{"compound": "ZnMg3O4 (11-20) surface", "space_group": "R-3m, rhombohedral", "system": "6.0 Å thick film", "method": "GGA-PBE", "surface energy per unit area [J m-2]": 1.84}
{"compound": "AlSc2N3 (001) surface", "space_group": "Immm, orthorhombic", "system": "4.6 Å thick film", "method": "LDA", "remark": "doubtful: it includes the strain energy of another functional's geometry", "surface energy per unit area [J m-2]": 3.41}